Calculations on Sr3CdO4 (Pm-3m) with r²SCAN yield a density of 5.66 g/cm^3 and an E_hull (compound itself excluded from the hull) of 38 meV/atom.
With r²SCAN, we obtain for Sr2Nb2O7 (Cmcm) a density of 5.10 g/cm^3, an E_hull (compound itself excluded from the hull) of 6 meV/atom and a cohesion energy of 6.50 eV atom⁻¹. As measured, Sr2Nb2O7 (Cmc21) has a density of 5.1 g/cm³ (X-ray density).
With r²SCAN, we obtain for Na3BiO4 (P2/c) a density of 5.51 g/cm^3, an E_hull (compound itself excluded from the hull) of -73 meV/atom and a cohesion energy of 3.63 eV atom⁻¹.
Calculations on Sc2OSe2 (Pnma) with r²SCAN yield a density of 4.68 g/cm^3, an E_hull (compound itself excluded from the hull) of 60 meV/atom and a cohesion energy of 5.73 eV atom⁻¹.